Compound; Space group; System; Functional; Remark; Result
Hg2Zn3Se4Te; R3m; +1% biaxial strain in the (0001) plane; PBEsol; -; lowest optical phonon at the zone centre (negative if imaginary) 19.48 cm⁻¹
Mg2Pb3S3Se2; R-3m; -1% biaxial strain in the (10-10) plane; HSE06; without LO-TO splitting; highest zone-center phonon frequency 307 cm-1